{"formula": "Sc substituting for Al at the asymmetric 35.4° grain boundary (1 -4 1)/(-11 -4 5) (Σ27) in L12 Al3Sc", "case": "lowest arrangement found, 1.88 antisite atoms per nm²", "xc": "PBEsol", "remark": "not checked against measurements", "average segregation energy per antisite atom relative to a substitutional site in bulk Al3Sc (negative if bound) [eV]": -1.26}